| Crystal | Symmetry | System | Theory | Result |
|---|---|---|---|---|
| Tl4Ba3Se5 | R-3m | - | r2SCAN+rVV10 | magnetic moment 0.00 μB per atom |
| tetragonal InCu2La2 | P4/mbm | - | PBE | magnetic moment 0.00 μB per atom |
| alpha-Fe2O3 | R-3c | - | r2SCAN+U | lead of parallel spins with both orders on one structure -266.8 meV per magnetic atom; change of the lead of parallel spins for each 1% more volume 8.20 meV per magnetic atom; excess volume of parallel spins over the opposed order 2.24 %; size of the moments with parallel spins over that in the opposed order 1.03 |
| tetragonal Ni2Cs3Cl7 | I4/mmm | - | PBE | largest atomic moment 1.35 μB; magnetisation 0.00 T; lead of parallel spins over the best other order -242 meV per magnetic atom |
| orthorhombic GeP2 | Pbam | - | r2SCAN | density 3.29 g/cm³; cohesive energy 3.57 eV/atom |
| tetragonal SnAg2Te2 | P4/nmm | - | HSEsol | computed band gap 0.00 eV |
| orthorhombic RuUB4 | Cmmm | - | PBEsol | energy to lift an f electron into the empty bands, in the Hubbard-I limit 3.2 eV |
| CoNi2 | Pnma | - | r2SCAN | density 9.22 g/cm³; energy above competing phases 5 meV/atom; cohesive energy 4.68 eV/atom; states at Fermi level 0.65 per eV per atom |
| tetragonal V5B2P | I4/mcm | - | PBE | formation energy -0.86 eV per atom |
| Be2Sb2O7 | P-1 | - | a learned potential, on a structure that the potential relaxed and DFT didn't | volume by a learned potential, on a structure that it relaxed and DFT didn't 10.05 Å³ per atom; formation energy by a learned potential, on a structure that it relaxed and DFT didn't -2.131 eV per atom; energy above rivals by a learned potential, on a structure that it relaxed and DFT didn't -24 meV per atom |
| tetragonal Ni2GdGe2 | I4/mmm | - | PBE | density 8.44 g/cm³; cohesive energy 4.82 eV/atom; states at Fermi level 0.72 per eV per atom |
| trigonal Ag3O | P-31m | - | optB86b-vdW | computed band gap 0.00 eV |
| monoclinic Cl2O4 | P2_1/m | - | r2SCAN+D4 | formation energy 0.15 eV per atom |
| cubic CoNa2Cl4 | Fd-3m | double counting: following, kelvin: 1200 | PBEsol+DMFT at 1200 K | magnetic ions' share of the states at the poorer edge of the gap by DMFT, taken as 0 if there is no gap or a wide band sets it 67 % |
| CaZn2As2 | P-3m1 | - | HSE06 | computed band gap 1.30 eV |
| hexagonal Cd2RaAs2 | P6_3/mmc | - | HSE06 | computed least direct gap 0.32 eV; density 6.94 g/cm³; energy above competing phases 12 meV/atom |